{"formula": "copper aluminum gallium oxide Cu2AlGaO4", "sg": "P-3m1, #164", "xc": "rSCAN", "remark": "doubtful", "directional harmonic mean hole mass ⟨1/mh*⟩⁻¹ [m_0]": 4.138}
{"formula": "cadmium mercury tungsten oxide CdHgW2O8", "sg": "P2, #3", "xc": "r²SCAN", "theoretical Eg^dir [eV]": 2.837}
{"formula": "Ga2NP", "sg": "P3m1, #156", "case": "+1% equibiaxial strain in (0001)", "xc": "PBE+D3", "D(E) averaged from about 0.2 eV below to about 0.2 eV above EF [states/eV per atom]": 0.082}
{"formula": "intermetallic Ta4MoWCo2", "sg": "P4/mmm, #123", "case": "+0.75% equibiaxial strain in (110)", "xc": "GGA-PBE", "perpendicular strain ε⊥ along the (110) normal [%]": -0.653}
{"formula": "In2Ga2Se3Te", "case": "ultrathin sheet, biaxial in-plane strain ε = +3%", "xc": "GGA-PBEsol", "average nearest-neighbor distance ⟨dNN⟩ [angstrom]": 2.552, "geometric thickness (center to center of the outermost atoms) [angstrom]": 5.200, "minimum first-shell coordination distance d_min of Te [angstrom]": 2.653, "longest Te bond length in the first coordination shell [angstrom]": 2.814}
{"formula": "Sn2GeSi7", "sg": "Cm, #8", "case": "+2% equibiaxial strain in (010)", "xc": "WC", "remark": "doubtful: the gap is so narrow that the bands may be crossed or inverted", "theoretical band gap [eV]": 0.08}
{"formula": "Hf2SSe3", "sg": "P3m1, #156", "case": "under biaxial strain of -1.5% in the (0001) plane, other dimensions fixed", "xc": "LDA", "E_strained − E_unstrained [meV atom⁻¹]": 4.792, "average in-plane stress (tensile positive) [GPa]": -2.121}
{"formula": "ZrTiSe4", "sg": "I-4m2", "xc": "GGA-PBE", "D(E) averaged from about 0.2 eV below to about 0.2 eV above EF [states/eV per atom]": 0.242}
{"formula": "intermetallic Ni6InBi", "sg": "Pmm2, #25", "xc": "rSCAN", "remark": "doubtful", "D(E) averaged from about 0.2 eV below to about 0.2 eV above EF [states/eV per atom]": 0.776}
{"formula": "Fe2CoNiB4", "sg": "Pm", "xc": "GGA-PBEsol", "D(E) averaged from about 0.2 eV below to about 0.2 eV above EF [states/eV per atom]": 0.495, "spin polarisation of the electronic states near the Fermi level [%]": -55.56, "largest atomic spin magnetic moment [Bohr magnetons]": 0.676}
{"formula": "half-Heusler ZrCoBi", "xc": "r²SCAN", "volume per atom [Å³ per atom]": 19.7}
{"formula": "PbZnS2", "sg": "P3m1", "xc": "rev-vdW-DF2", "directional harmonic mean hole mass ⟨1/mh*⟩⁻¹ [m_0]": 0.525}
{"formula": "WMoS2Se2", "case": "ultrathin sheet, biaxial in-plane strain ε = +1.5%", "xc": "LDA", "ionization potential (IP) [eV]": 5.65}
{"formula": "ZrPtS2Se2", "sg": "P2/m", "xc": "LDA", "volume per atom [Å³ per atom]": 20.7}
{"formula": "indium gallium nitride In2GaN3", "sg": "Pm, #6", "case": "uniaxial strain ∥ [010]: -1.2%", "xc": "GFN1-xTB (tight binding)", "volume per atom [Å³ per atom]": 15.6}
{"formula": "zinc phosphide Zn3P2", "sg": "Ia-3, #206", "case": "at 20 gigapascals", "xc": "GGA-PBEsol", "theoretical band gap [eV]": 0.00, "measured": "Zn3P2 (P42/nmc) at ambient pressure: band gap = 1.5 eV"}
{"formula": "intermetallic TiAu2", "sg": "I4/mmm, #139", "case": "+0.8% equibiaxial strain in (001)", "xc": "LDA", "theoretical band gap [eV]": 0.00}
{"formula": "Ga4As2NSb", "sg": "Pm, #6", "xc": "GGA-PBEsol", "theoretical band gap [eV]": 0.00}
{"formula": "PdCoNi6", "sg": "R-3m", "xc": "EAM (force field)", "volume per atom [Å³ per atom]": 11.7}
{"formula": "barium chromium manganese oxide BaCr3Mn4O12", "sg": "R-3, #148", "xc": "PBE+U", "net spin moment [μB per atom]": 1.20}
{"formula": "Al2NP", "sg": "P3m1, #156", "case": "at 20 gigapascals", "xc": "r²SCAN", "theoretical band gap [eV]": 0.00}
{"formula": "Ga2AlPAs2", "sg": "I-4m2, #119", "xc": "PET-MAD-S 1.6 (machine-learned potential)", "elastic stiffness constant C44 [GPa]": 54.62, "Voigt-Reuss-Hill Poisson ratio ν_VRH": 0.246, "Vickers hardness HV from an empirical formula [GPa]": 6.428, "polycrystalline P-wave velocity [km s⁻¹]": 5.371, "transverse elastic wave velocity in the polycrystal [km s⁻¹]": 3.119, "Debye temperature ΘD from the average sound velocity [K]": 367.9}
{"formula": "H2TeO4", "sg": "P212121, #19", "xc": "MACE-MPA-0+D3(BJ) (machine-learned potential)", "volume per atom [Å³ per atom]": 12.1}
{"formula": "Hf2S3Se", "sg": "P3m1", "xc": "rev-vdW-DF2", "enthalpy of formation [eV/atom]": -1.63}